Compound; Symmetry; Theory; Remark; Result
TiAuAgCs2S4; C222; DFT-r2SCAN; -; "mean electronic relative permittivity 4.945; long-wavelength refractive index (mean over directions) 2.224"
Na3KCs2H4F2; C2; DFT-PBEsol; -; "mean electronic relative permittivity 2.816; long-wavelength refractive index (mean over directions) 1.678"
HfRbCsCl6; F-43m; AM05; -; "mean electronic relative permittivity 2.876; long-wavelength refractive index (mean over directions) 1.696; birefringence (extraordinary less ordinary index) 0.000"
GaAl3Cd4As4O4; P1; HLE16; doubtful; "mean electronic relative permittivity 6.657; long-wavelength refractive index (mean over directions) 2.580"